Cu2HgSnTe4 (space group I-42m) (temperature: 300, bands: hse06) was studied in Boltzmann transport with scattering in proportion to the density of states (r2SCAN's bands fitted to HSE06's, with spin-orbit coupling), where its undoped Seebeck coefficient at 300 K (scattering rate proportional to the DOS) equals -231 uV/K.
trigonal Hg2ScLaLi2Sb4 (space group P-3m1) (temperature: 300, bands: hse06) was studied in Boltzmann transport with scattering in proportion to the density of states (r2SCAN's bands fitted to HSE06's, with spin-orbit coupling), where its undoped Seebeck coefficient at 300 K (scattering rate proportional to the DOS) equals 86 uV/K.